Calculated properties

| formula | space group | method | remark | static dielectric constant ε0 | lab value |
|---|---|---|---|---|---|
| ordered Hf₀.₅Ti₀.₅O₂ | #4 | PBEsol | - | 25.7 | Hf0.5Ti0.5O2 (phase not stated): static permittivity = 34.6 (ceramic, furnace-cooled (low) form) |
| LiNbO3-type TiMgO₃ | - | PBEsol | - | 23.4 | TiMgO3 (R-3): static permittivity = 17 (ceramic, at 5 GHz) |
| reidite (ZrSiO4) | I41/a | PBEsol | - | 15.7 | ZrSiO4 (zircon, I41/amd): static permittivity = 12 (ceramic, approximate value) |
| Zn₃LiNaTe₄ | #215 | PBEsol | doubtful | 11.7 | - |
| Hf₂ZnMgO₆ | #146 | PBE | - | 24.3 | - |
| SnSiGe₂O₈ | #44 | PBEsol | - | 15.3 | - |
| TiO₂ | #180 | PBE | - | 8.5 | TiO2 (rutile, P42/mnm): static permittivity = 85 (microwave substrate) |
| GaInS₃ | #161 | r2SCAN | doubtful | 24.8 | - |
| GaAlLi₂Te₄ | #82 | PBEsol | - | 9.2 | - |
| Mg4SnSiO8 | F-43m | PBEsol | - | 9.5 | - |
| zinc-blende AlP | F-43m | PBE | - | 10.4 | static permittivity = 9.8 (zincblende, 298 K) |
| CdTiO3 | R3c | PBEsol | - | 41.7 | CdTiO3 (orthorhombic distorted perovskite, Pnma): static permittivity = 250 (298 K) |
| AcOCl | #129 | r2SCAN | - | 13.2 | - |
| InAlO3 | R3c | PBE | - | 14.0 | - |
| Ca2AsCl | P3m1 | PBEsol | - | 9.9 | - |
| InAlSc₄N₆ | #6 | PBEsol | doubtful | 47.2 | - |